DFT results

Compound & Case & Theory & Remark & Base-10 logarithm of the uptake rate on Ru(0001) relative to SiO$_2$ at 150 °C & Base-10 logarithm of the uptake rate on Ru(0001) relative to SiO$_2$ at 250 °C & Base-10 logarithm of the uptake rate on Ru(0001) relative to SiO$_2$ at 350 °C \\
\hline
bare Ru(0001) as against amorphous SiO$_2$ with 4.1 × 10¹⁴ OH/cm² & initial uptake of tetrakis(dimethylamido)titanium after the inhibitor aniline (100 Pa; a layer with a one-molecule gap in each cell wherever it stays), precursor at 10 Pa & transition-state theory on rev-vdW-DF2//r²SCAN+rVV10 (no better than guessing on published processes) & this method missed its lab check on sticking probabilities; first steps on ideal surfaces, not a film's selectivity; one patch of a glass that a learned potential made; the slab has a lower form; this approach missed its lab check on selectivity; uptake on Ru(0001) may be too high; uptake on SiO2 may be too high & 0.0 & 0.4 & 1.8 \\